Calculated properties

TaMnAs2F in Ima2; r2SCAN+rVV10; spin polarisation of a current along its best direction: 0.0 %; largest altermagnetic splitting: 0.00 eV; mean altermagnetic splitting: 0.000 eV; lead of the best altermagnetic order over the best other: -51.5 meV per magnetic atom
KMoF3 in I4/mcm; r2SCAN; spin polarisation of a current along its best direction: 0.0 %; largest altermagnetic splitting: 0.00 eV; mean altermagnetic splitting: 0.000 eV; lead of the best altermagnetic order over the best other: -39.1 meV per magnetic atom
La2CuTiO6 in P21/c; r2SCAN; spin polarisation of a current along its best direction: 0.0 %; largest altermagnetic splitting: 0.00 eV; mean altermagnetic splitting: 0.000 eV; lead of the best altermagnetic order over the best other: -6.2 meV per magnetic atom
Cl4 Li2 V1 in Imma, #74; r2SCAN+U; spin polarisation of a current along its best direction: 0.0 %; largest altermagnetic splitting: 0.00 eV; mean altermagnetic splitting: 0.000 eV; lead of the best altermagnetic order over the best other: -0.6 meV per magnetic atom